Simulation summary

r2SCAN+rVV10 gives an indium atom occupying an antimony lattice site in GaGe2SbTe5 in P3m1, trigonal (1 in 4) a density of states within about 0.4 eV of the Fermi level of 0.326 states/eV per atom.
PET-OMat-S+D3(BJ) (machine-learned potential) gives Al2GaPSb2 in P3m1, trigonal a bulk modulus of 60 GPa.